Calculated properties

With DFT-r2SCAN, we obtain for polar o-ZrO2 with 6.25% of the cations replaced by In and 1.56% of the O sites left vacant as compensation (clamped to the polar phase's (001) plane at +2% biaxial strain, in its own lowest orientation, one quasi-random Zr30In2O63 cell) (remark: not checked against measurements) a calculated band gap (counting any defect levels) of 3.90 eV. With rev-vdW-DF2//r²SCAN+rVV10, we obtain for the reaction NH3 → NH2* + H* (dissociative adsorption) on clean (111) surface of Pt (1.07 nm² cell) (remark: not checked against measurements; its electronic state is in doubt) an adsorption energy before reaction (negative if bound) of -1.14 eV, a reaction energy (from the separated reactants to the product) of 0.09 eV and a reaction energy (from the separated reactants to the product, at the best site found) of -0.50 eV. With HSE06 ΔSCF on r²SCAN geometries, we obtain for an O atom (of a hydroxyl; neighbours Zn at 1.98 Å (which has 3 O), Zn at 2.00 Å (4 O); H at 0.977 Å; 0.98 Å from the defect) at interstitial H (charge -1; as a hydroxyl; nearest metals Zn at 2.2 Å, Zn at 2.5 Å, Ga at 2.5 Å, Ga at 2.7 Å and Ga at 2.7 Å) in amorphous oxide of Ga and Zn in the atomic ratio 2:1 (remark: a learned potential made the glass; the structure isn't a minimum in HSE06; metals trap two of the electrons; includes a lasting rearrangement of the glass; without the cell's charged background, about 0.2 eV higher per unit of positive charge) a core-level O 1s binding-energy shift (relative to its element's mean in the defect-free film) of 0.29 eV. With HSE06-D3(BJ)//r²SCAN+rVV10, we obtain for the reaction Si2H6(g) + H* → Si2H5* + H2(g) (exchange with a surface group; the molecule's Si atom gives one of its own H atoms to the leaving group, and takes the surface's) at a surface Sn atom next to Ge on H-covered Ge(001)-2×1 (2.56 nm² cell) (remark: not checked against measurements) an adsorption energy before reaction (negative if bound) of -0.53 eV, a reaction energy (from the separated reactants to the separated products) of -0.71 eV, a reaction energy (from the separated reactants to the adsorbed products, before desorption) of -0.79 eV and a desorption energy of the gaseous product of 0.08 eV. With DFT-r2SCAN, we obtain for Si3Ge (P-4m2) doped with nitrogen to 3.8×10²⁰ cm⁻³ (1.04% of the silicon sites) (ordered alloy, periodic array of neutral dopants, site beside 4 Si, at the undoped r2SCAN lattice, site symmetry m) (remark: not checked against measurements; another form is close in energy, and other methods may prefer it) a mean nearest-neighbor distance of N of 2.180 Å, a shortest nearest-neighbor distance of N of 1.845 Å, a longest nearest-neighbor distance of N of 3.172 Å, a displacement of N from the lattice site of 0.60 Å, a magnetic moment per dopant of 1 μB and a mean nearest-neighbor distance of the replaced atom in the undoped host of 2.362 Å. With transition-state theory on HSE06-D3(BJ)//r²SCAN+rVV10 with a CCSD(T) cluster correction, we obtain for the etch step (*O)3SiF + CF2(g) → (*O)2SiF-CF2-*O (CF2 inserting into the Si-O back bond) on amorphous SiO2 surface bearing 4.1 OH per square nanometer (at a site with one Si that starts bonded to F at 1.58, O at 1.60, O at 1.61 and O at 1.63 Å, whose 1.60 Å bond breaks, 1.45 nm² cell) (remark: r2SCAN+rVV10 missed its lab check on barriers; one patch of a glass that a learned potential made; one site of one small amorphous model; the reference surface relaxed to a lower form; the surface is metastable, as it has a lower form) a log10 of the rate of crossing the barrier in s⁻¹ (from the gas at 1 Torr, per free site, 25 °C) of -14.0, a log10 of the rate of crossing the barrier in s⁻¹ (from the gas at 1 Torr, per free site, 250 °C) of -7.7 and a log10 of the rate of crossing the barrier in s⁻¹ (from the gas at 1 Torr, per free site, 600 °C) of -4.2. With rev-vdW-DF2, we obtain for Cu(dmap)2 adsorbed on Al/Cu-terminated θ-CuAl2(101) (dmap: 1-dimethylamino-2-propoxide) (remark: a bond is so stretched that an adsorbate may be little more than its pieces; some starts fell apart, so it may be short-lived) a zero-point energy change on adsorption of 0.01 eV, a net Bader charge on the adsorbate of -1.71 e, a work function change on adsorption (one adsorbate per 1.88 nm²) of -1.10 eV and a highest harmonic wavenumber of the adsorbate of 3036 cm-1. Calculations on hexagonal SiC (4H, P6₃mc) containing 7.6×10²⁰ Ti atoms/cm³ in place of 1.56% of the C atoms (periodic array of neutral dopants, site beside 4 Si (quasi-cubic), at the undoped r2SCAN lattice, site symmetry m, no spin-orbit coupling) with DFT-r2SCAN (remark: not checked against measurements) yield a mean energy of the Ti d level in the conduction band (above the valence band edge) of 2.84 eV, a bottom of the Ti d level in the conduction band (above the valence band edge) of 2.66 eV, a top of the Ti d level in the conduction band (above the valence band edge) of 3.36 eV, a filling of the Ti d level in the conduction band of 0.0 % and a share on Ti of the Ti d level in the conduction band of 49 %. Calculations on the reaction N-H* + Hf(NEtMe)4 → N-Hf(NEtMe)3* + HNEtMe (first ligand exchange) on TiN(111) capped by a complete NH layer occupying the next N layer's sites (0.93 nm² cell) with r²SCAN+rVV10 (remark: crowded by its periodic images) yield a zero-point correction to the activation barrier (from the adsorbed state) of -0.06 eV and a zero-point correction to the transition-state energy (relative to the separated reactants) of -0.06 eV. With r²SCAN + defect scattering theory, we obtain for the N interstitial neighboring a vacancy on the Si sublattice in HfSi2 (space group Cmcm) (vacancy on the 4c Si site whose nearest neighbor is Si at 2.39 Å) (remark: not checked against measurements) a residual resistivity in the dilute limit (averaged over directions) of 60.3 μΩ cm per at.%, a residual resistivity in the dilute limit (along a) of 37.5 μΩ cm per at.%, a residual resistivity in the dilute limit (along b) of 105 μΩ cm per at.% and a residual resistivity in the dilute limit (along c) of 38.4 μΩ cm per at.%. With DFT-r2SCAN, we obtain for a Pd-for-Ni substitution in Ni3Si (space group Pm-3m) (remark: not checked against measurements) a solution energy (against bulk Pd and bulk Ni) of 0.49 eV. With PBEsol on rescaled r²SCAN geometries, we obtain for an additional S atom in a-Ti42Si8N50 (in one cell, at the highest saddle of the easiest endless path, with nearby atoms Ti 2.36, Ti 2.54, N 2.55, Ti 2.56, N 2.64, Ti 2.67, Ti 2.74, Ti 2.98 Å away, without zero-point energy) (remark: not checked against measurements; for H in metallic glasses such barriers are mostly above the measured ones; a learned potential made the glass) an activation energy of permeation (per atom, from triplet S2 gas) of 2.06 eV. Calculations on AlH(CH3)2Cl* + TiCl3* → Ti(CH3)Cl3* + AlH(CH3)Cl* on Al3Ti(110) (Al termination) with harmonic transition-state theory on rev-vdW-DF2 (remark: this method missed its lab check on barriers; a lower path, on which other bonds change too, may exist) yield a log10 of the forward rate constant in s⁻¹ (200 °C, per site at unit coverages) of 3.2, a log10 of the forward rate constant in s⁻¹ (300 °C, per site at unit coverages) of 4.7, a log10 of the forward rate constant in s⁻¹ (400 °C, per site at unit coverages) of 5.8 and a log10 of the backward rate constant in s⁻¹ (300 °C, per site at unit coverages) of 1.7. With DFT-r2SCAN, we obtain for wurtzite ZnO with Si on 4.17% of the cation sites and compensating vacancies on 4.17% of the cation sites (stress-free, one quasi-random Zn44Si2O48 cell, lowest unconstrained path found for polarization reversal in 48 formula units) (remark: not checked against measurements) a switching barrier of 36.2 meV per formula unit. Calculations on the band of the O-H stretch of hydrogen-bonded OH bonded to Ga and In (one mode per cell) at the reacting site after the step O-SiH2(NEt2)* + H2O → O-SiH2(OH)* + HNEt2 (earlier: SiH2(NEt2)2 binds at O-H and loses NEt2 as HNEt2) on amorphous InGaZnO4 slab bearing 6.9 OH per square nanometer of surface (1.2 nm² cell) with DFT-PBEsol (remark: not checked against measurements; one small patch, and a learned potential made the glass; the product may have lower forms; rough, from few k-points) yield an infrared intensity (per cell, summed over both in-plane directions) of 2700 km/mol. Calculations on La diffusion along the Σ5 (210)[001] symmetric tilt grain boundary in fcc Rh with RPBE (remark: the same calculation in r2SCAN missed its lab check) yield an energy of the substitutional La above the most stable state of La there of 1.14 eV, an energy of the pair of substitutional La and a vacancy on Rh sites above the most stable state of La there of 0.00 eV and an energy of the La interstitial or interstitialcy above the most stable state of La there of 1.98 eV. Calculations on an O atom (bonded to 1 In, 1 Ga and 1 Zn; 3.58 Å from the defect) (the higher in shift of 2 such) at an O vacancy (charge +2; the missing O was bonded to 2 Ga and 1 Zn; nearest metals Zn at 2.0 Å, Ga at 2.3 Å, Ga at 2.6 Å, In at 3.0 Å and Ga at 3.7 Å) in a-InGaZnO (In:Ga:Zn = 1:4:1) with DFT-r2SCAN (remark: not checked against measurements; a learned potential made the glass; includes a lasting rearrangement of the glass; without the cell's charged background, about 0.2 eV higher per unit of positive charge; with the core hole its sign may differ) yield an initial-state O 1s binding-energy shift (relative to its element's mean in the defect-free film) of -0.27 eV and an initial-state O 1s binding-energy shift (relative to the same atom without the defect) of 0.08 eV. Calculations on TaSi2 (space group P6222) (C40 structure, in tension along [0001], other stresses relaxed) with DFT-r2SCAN (remark: past the first instability in r2SCAN) yield a true tensile stress (at 17.5% tensile strain) of 37.7 GPa, a true tensile stress (at 20% tensile strain) of 38.1 GPa, a true tensile stress (at 22.5% tensile strain) of 37.6 GPa and a true tensile stress (at 25% tensile strain) of 36.6 GPa. Calculations on an Al atom (bonded to O and 2 C, and to Ge of the surface) of intact adsorbed AlMe2(OiPr) on bare Ge(100) in the p(2×2) buckled-dimer reconstruction (coverage 0.78 per nm²) with HSE06 ΔSCF on r²SCAN+rVV10 geometries (remark: not checked against measurements) yield a core-level Al 2p3/2 binding-energy shift (relative to Al bonded to O and 2 C in gaseous AlMe2(OiPr)) of -1.93 eV. With DFT-r2SCAN, we obtain for a C-for-La substitution in hexagonal La2O3 (space group P-3m1) (net spin 1 μB at charge -2 and 2 μB at charge -3, in a metastable form at charge -2) (remark: one charge is never the lowest (negative U); the same atoms are lower as another defect; this method missed its lab check) a transition level above valence band (-2/-3) of 2.76 eV and a transition level below conduction band (-2/-3) of 1.47 eV. With r²SCAN-D4//ωB97X-D3(BJ), we obtain for gas-phase ligand exchange between TaCl5 and In(CH3)3 to form Ta(CH3)Cl4 and In(CH3)2Cl (remark: not checked against measurements) a reaction enthalpy at 298 K of -33.2 kJ/mol. With ωB97M-V//r²SCAN+rVV10, we obtain for the reaction Zr* + 4 F* + 2 CF3COOH(g) → ZrF2(CF3COO)2(g) + 2 HF(g) at the added Zr atom (originally bonded to 6 F) on β-ZrF4(100) plus one ZrF4 formula unit (1.54 nm² cell) (remark: r2SCAN+rVV10 missed its lab check on which materials etch) an overall reaction energy per atom removed of 2.45 eV. Calculations on SiC (polytype 3C, space group F-43m, dopant Cd, Si-site dopant occupancy 6.25%, concentration 3.0×10²¹ cm⁻³) (periodic array of neutral dopants, at the undoped r2SCAN lattice, no spin-orbit coupling) with DFT-r2SCAN (remark: not checked against measurements; its carriers are neither clearly free nor bound) yield a magnetic moment per dopant of 2 μB, a magnetic moment on Cd of 0.19 μB and a magnetic moment on Cd's neighbors of 0.70 μB. Calculations on a Li-for-Al substitution neighboring an Y-for-Al substitution in AlN (charge -1, spin 1/2, about Cs symmetry, nucleus: N with 2 Al at 1.84 Å, 1 Y at 2.16 Å and 1 Li at 2.18 Å, with the most spin) with PBEsol on HSE06 geometries yield an isotropic ¹⁴N hyperfine coupling a of 18.0 MHz, an axial ¹⁴N hyperfine coupling b (A∥ = a + 2b) of 23.5 MHz, a quadrupole coupling eQVzz/h of ¹⁴N of 4.21 MHz and a net spin on the atom (in its Voronoi cell) of 0.517 electrons.